Computed values

CoCuGa2 (space group I-4m2) by SCAN+rVV10 -> calculated band gap 0.00 eV
Sr2ZrNbO6 (space group Pm, monoclinic), cell parameters taken from Sr2ZrTiO6 by DFT-HSE06 -> calculated band gap 0.00 eV
PdAuAgIn (space group Pmmm), on the lattice of PdAuCuIn by DFT-HSE06 -> calculated band gap 0.00 eV
Lu2O3 (space group Pnma, orthorhombic) by DFT-HSE06 -> calculated band gap 4.42 eV; vs experiment: Lu2O3 (cubic, Ia-3): band gap = 5.8 eV